Calculated properties

* CaGa₂Sb₂ (R3̄m, No. 166): r2SCAN+rVV10 ε_2 at 0.5 eV excluding the intraband (Drude) term 0.01, ε_2 at 0.75 eV excluding the intraband (Drude) term 0.34, ε_2 at 1 eV excluding the intraband (Drude) term 1.8, ε_2 at 1.25 eV excluding the intraband (Drude) term 2.7, ε_2 at 1.5 eV excluding the intraband (Drude) term 4.2, ε_2 at 2 eV excluding the intraband (Drude) term 10
* C20H16CoN6O10 (P-1): r2SCAN+rVV10 number of electrons in occupied 2p states per N atom 3.4, N 2p-band center vs. VBM (occupied states) -5.55 eV, number of electrons in occupied 1s states per H atom 0.5, H 1s-band center vs. VBM (occupied states) -7.57 eV
* Cu₂CdTe₃O₈Cl₂ (P2/c, No. 13): r2SCAN+rVV10 enthalpy of formation -1.1 eV/atom
* Ti₂Pd₃Au₆ (C2/m, No. 12): DFT (r2SCAN) EFG V_zz (Ti) -1.51 ×10²¹ V/m², η_Q(Ti) 0.65, modulus of the titanium nuclear quadrupole coupling e²Qq/h 9.05 MHz, highest Ti NQR frequency 1.85 MHz
* Dy3ONS2 (C2/m): DFT (r2SCAN) (remark: 4f levels left out) calculated smallest direct band-gap energy E_g,dir 2.65 eV
* Pd₆ZnIn (P4/mmm, No. 123): DFT (r2SCAN) reflectance at 450 nm 58 %, reflectance at 550 nm 64 %, reflectance at 633 nm 65 %, reflectance at 650 nm 65 %
* Sr₃CoTa₂O₉ (P3̄m1, No. 164): r2SCAN+U bulk/shear modulus ratio 2.07, longitudinal sound velocity 6.09 km s⁻¹, speed of sound (transverse waves) 3.30 km s⁻¹, average sound velocity 3.69 km s⁻¹, θ_D 468 K, theoretical minimum κ_L 1.3 W/m-K
* Pd₂Zn₆Al (C2/m, No. 12): DFT (r2SCAN) electronic DOS at the Fermi energy 0.29 per eV per atom
* CsAcMnTe₃ (P2₁/m, No. 11): r2SCAN+rVV10 enthalpy of formation -1.4 eV/atom
* Ca2Ir4Ga3Ge (P-4m2): DFT (r2SCAN) average Ca Bader charge 1.46 e, average Ir Bader charge -1.21 e, average Ga Bader charge 0.51 e, average Ge Bader charge 0.39 e
* Ba₂ScPd₃As₄ (P4̄m2, No. 115): DFT (r2SCAN) real part ε_1 of the complex permittivity for 633 nm light 5.4, absorptive part ε_2 of the complex permittivity for 633 nm light 8.5
* (BIBr2)(BI3) (Pm): r2SCAN+rVV10 NN B–Br separation 1.90 angstrom, NN B–I separation 2.12 angstrom